First-principles data

Within r²SCAN, Ba$_{3}$FeSn$_{2}$O$_{9}$ (barium iron tin oxide) (P-3m1, No. 164) (+0.8% uniaxial strain along [11-20]) is found to have a volume of 13.6 Å^3/atom.
Sc5Sb4Se (I4/m) (+1.5% uniaxial strain along [100]) was studied in LAK, where its computed energy band gap equals 0.00 eV.
Within vdW-DF3-opt1, Sc2Te (P-3m1) is found to have an electronic density of states near the Fermi level (within about 0.2 eV) of 1.117 states/eV per atom.
intermetallic W$_{2}$FePt$_{9}$ (P4/mmm, No. 123) was studied in GGA-PBEsol, where its formation energy per atom equals -0.16 eV per atom.